Computed values

Crystal	Space group	Functional	Hole effective mass (harmonic mean over directions) [m0]
HgInGaTe4	I-4	DFT (PBEsol)	0.146